Calculated properties

With r2SCAN+rVV10, we obtain for N2O adsorbed on the hydroxylated α-Al2O3 (0001) surface (15.3 bridging OH nm⁻²) (coverage 0.73 per nm², intact) a shortest hydrogen bond (O-H···O, from the surface's H to the acceptor) of 2.23 Å, a largest change in N-N bond length on adsorption of -0.003 Å and a largest change in N-O bond length on adsorption of 0.001 Å.
With r2SCAN+rVV10, we obtain for AsCl3 adsorbed on α-cristobalite SiO2(101) with 4.9 single silanols per nm² (coverage 0.61 per nm², intact) a shortest hydrogen bond (O-H···Cl, from the surface's H to the acceptor) of 2.26 Å and a largest change in As-Cl bond length on adsorption of 0.070 Å.